First-principles data

compound	space group	system	theory	E_vac − EF [eV]
Y5Au2Si2	No. 64	(1 0 0) surface plane	r2SCAN	3.97
PbSn3	No. 115	(1 1 1) surface plane	r2SCAN	4.18
Ti2Ni3Si	P63/mmc	(11-20) surface	r2SCAN	4.47
Ti6ZnSb	Pm-3	(210) surface	r2SCAN	3.91
W2Si	No. 70	(1 3 1) surface plane	PBEsol	4.43
Ho6Ni2Ga	No. 71	(1 1 0) surface plane, no spin	r2SCAN	3.57
Co3Ga2Ge	No. 65	(1 0 0) surface plane, no spin	r2SCAN	4.84
FeGa	P6/mmm	(10-11) surface	r2SCAN	4.08
HfZrIr	No. 69	(1 1 1) surface plane	r2SCAN	3.79
Mn6Fe7	No. 2	(0 1 -1) surface plane	r2SCAN	3.92
TiV2C	Cmcm	(023) surface	r2SCAN	4.40
HfTiN2	C2/m	(201) surface	r2SCAN	3.25